DFT results

compound  symmetry  system  theory  result
monoclinic La8Al2Ge  C2/m  -  rMS-RPBEl  DOS near E_F (about ±0.4 eV) 1.049 states/eV per atom
monoclinic Ti6C5F  C2/m  neutral C vacancy (V_{C}) (site 3 of 3), 36-atom simulation cell  GGA-PBEsol  DOS near E_F (about ±0.4 eV) 0.326 states/eV per atom
hexagonal Ta3FeS6  P6_322  Mn atom occupying a Fe lattice site (Mn_{Fe}), substituted fraction x = 1/4  r²SCAN  DOS near E_F (about ±0.4 eV) 0.420 states/eV per atom; degree of spin polarisation around E_F -21.47 %; total spin magnetic moment of the cell 16.48 μB; largest local magnetic moment (spin contribution) 4.297 μB
BaMgAuGe2  F222  -  r²SCAN  DOS near E_F (about ±0.4 eV) 0.261 states/eV per atom